Calculated properties

According to GGA-PBE, α-BiFeO₃ (uniaxial strain ∥ [0001]: -1.6%) (remark: not the ground state) has a DOS near EF (about ±0.2 eV) of 0.605 states/eV per atom, a spin polarization ratio near the Fermi energy of -56.37 % and a largest atomic spin magnetic moment of 2.994 Bohr magnetons. Measurements on unstrained BiFeO3 (perovskite, R3c) find an ordered moment of 3.7 μB (for Fe, neutron diffraction).